Si(100)(2×1) with two Cl atoms per dimer (one on each Si), etch step Cl2(g) → Cl (held as an anion, near the surface but with no covalent bond to it) + Cl (on the site's own Si and its neighbour Si), with the surface's Si-Si parted (the first reaction of Cl2 near the Si-Ge back bond of (*Ge)(*Si)(*SiCl)SiCl; Ge in place of one of the site's Si neighbours), in-plane cell area of 1.18 nm²; HSE06-D3(BJ)//r²SCAN+rVV10 (remark: not checked against measurements); initial-state adsorption energy Ead (negative for binding) -0.18 eV; energy of the product state with respect to the non-interacting reactants -0.01 eV
hydrogen-terminated Ge(001)-2×1 surface, reaction Ga(CH3)3(g) + H* → Ga(CH3)2* + CH4(g) (exchange with a surface group; the two bonds swap partners) at a surface Ge atom, surface supercell of 2.56 nm²; ωB97M-V//r²SCAN+rVV10 (remark: not checked against measurements); pre-reaction adsorption energy, negative when bound -0.49 eV; overall reaction energy, from separated reactants to separated products -1.08 eV; reaction energy excluding product desorption (separated reactants to adsorbed products) -1.30 eV; ΔE_des of the gaseous product 0.22 eV
otherwise clean InN(10-10) surface, reaction H2O(g) + CH3* → OH* + CH4(g) (exchange with a surface group; the molecule's H atom bonds to the surface group's C atom, and the rest of the molecule stays on the surface) at a surface In atom, with an H-terminated N neighbour, 1.61 nm² supercell; RPBE//r²SCAN+rVV10 (remark: not checked against measurements); pre-reaction adsorption energy, negative when bound -0.38 eV; overall reaction energy, from separated reactants to separated products -0.63 eV; reaction energy excluding product desorption (separated reactants to adsorbed products) -0.53 eV; ΔE_des of the gaseous product -0.11 eV
diamond(100)-(2×1), with one F on each dimer atom, etch step (*C)2(*CF)CF + H(g) → (*C)(*CF)CHF + *C• (H• breaking the C-C back bond), 1.01 nm² cell; HSE06-D3(BJ)//r²SCAN+rVV10 (remark: not checked against measurements); binding energy of the reactant on the surface before reaction (negative if bound) -0.02 eV; reaction energy ΔEr from the isolated reactants to the product 1.44 eV
low-cristobalite SiO2(101) with 4.9 single silanol groups per square nanometre, reaction O-Fe(iPr-amd)* + NH3 → O-Fe(NH2)* + HiPr-amd (co-reactant's ligand exchange; following O-H* + Fe(iPr-amd)2 → O-Fe(iPr-amd)* + HiPr-amd; the grafted Fe is bonded to one O and one OH of the surface; iPr-amd = N,N'-diisopropylacetamidinato), surface supercell of 1.63 nm²; RPBE//r²SCAN+rVV10 (remark: not checked against measurements); pre-reaction adsorption energy, negative when bound -0.47 eV; overall reaction energy, from separated reactants to separated products 0.11 eV; energy change from the separated reactants to the separated products, at the energetically preferred site found -0.06 eV; reaction energy excluding product desorption (separated reactants to adsorbed products) 0.03 eV; ΔE_des of the gaseous product 0.08 eV
GaAs(110) clean surface, reaction CCl4(g) → CCl3* + Cl* (dissociative adsorption; CCl3 goes to the As atom and Cl to the Ga atom) at two top atoms that face each other across a trough (bare Ga and bare As), surface supercell of 1.35 nm²; HSE06-D3(BJ)//r²SCAN+rVV10 (remark: not checked against measurements); pre-reaction adsorption energy, negative when bound -0.57 eV; overall reaction energy, from the separated reactants to the product -1.67 eV
hydrogen-passivated Si0.5Ge0.5(100)-2×1 surface with a single H bonded to every dimer atom, etch step (*Ge)2(*SiH)Ge• + SF4(g) → (*Ge)2(*SiH)GeF + SF3(g) (the dangling bond taking F from SF4), in-plane cell area of 1.22 nm²; rev-vdW-DF2//r²SCAN+rVV10 (remark: not checked against measurements; one random arrangement of the alloy); initial-state adsorption energy Ead (negative for binding) -0.48 eV; final-state energy relative to the separated reactants (products still adsorbed) -1.29 eV
α-Al2O3(0001) bearing 15.3 bridging OH per nm² (hydroxylated), reaction O-H* + ZnMe2 → O-ZnMe* + CH4 (first ligand exchange), simulation cell of area 1.37 nm²; HSE06-D3(BJ)//r²SCAN+rVV10 (remark: not checked against measurements); reactant Ead (negative for exothermic adsorption) -0.80 eV; energy of the separated products relative to the separated reactants -1.42 eV; energy change on going from infinitely separated reactants to surface-bound products, before any desorb -1.61 eV; energy required to desorb the gaseous product 0.18 eV
β-Si3N4(0001) with respective NH2 and NH surface densities of 6.0 and 6.0 nm⁻², reaction N-H* + AlHMe2 → N-AlMe2* + H2 (first ligand exchange), simulation cell of area 1.50 nm²; rev-vdW-DF2//r²SCAN+rVV10 (remark: not checked against measurements); reactant Ead (negative for exothermic adsorption) -1.49 eV; energy of the separated products relative to the separated reactants -1.10 eV; E_rxn at the preferred site among those considered (non-interacting reactants to non-interacting products) -1.41 eV; energy change on going from infinitely separated reactants to surface-bound products, before any desorb -1.15 eV; energy required to desorb the gaseous product 0.06 eV
hydroxylated bixbyite In2O3(111) with 3.4×10¹⁴ cm⁻² bridging OH groups, reaction O-H* + WF6 → O-WF5* + HF (first ligand exchange), surface supercell of 1.78 nm²; ωB97M-V//r²SCAN+rVV10 (remark: not checked against measurements; other bonds change too); pre-reaction adsorption energy, negative when bound -2.35 eV; overall reaction energy, from separated reactants to separated products -1.14 eV; reaction energy excluding product desorption (separated reactants to adsorbed products) -2.06 eV; ΔE_des of the gaseous product 0.93 eV
Ge(001)-(2×1):H surface, apart from the reacting sites, reaction Ge2H6(g) → GeH3* + GeH3* (dissociative adsorption; GeH3 goes to the Ge atom and GeH3 to the Sn atom) at neighbouring atoms of two dimers in one row (bare Ge and bare Sn), surface supercell of 2.56 nm²; r²SCAN+rVV10 (remark: not checked against measurements); pre-reaction adsorption energy, negative when bound -0.56 eV; overall reaction energy, from the separated reactants to the product -2.05 eV
(01-12) surface of α-AlF3 at its hexacoordinate site, ligand transfer F* + SiBr4 → Br* + SiFBr3, which hands Br to a top Al atom (originally bonded to 6 F), cell area 1.92 nm²; ωB97M-V//r²SCAN+rVV10 (remark: not checked against measurements); binding energy of the reactant on the surface before reaction (negative if bound) -0.69 eV; net reaction energy including product desorption, relative to the separated reactants -0.21 eV; E(adsorbed products) − E(separated reactants) -0.84 eV; energy change on desorption of the gaseous product 0.63 eV